Simulation summary

[AM05] Ni3Au3Ag2 (Fmm2) (remark: doubtful): density of states within about 0.4 eV of the Fermi level = 1.200 states/eV per atom, spin polarisation near the Fermi level = -33.68 %, largest spin moment on one atom = 0.330 μB
[HISS] Hg4CdS5 (R3m): computed band gap = 1.0 eV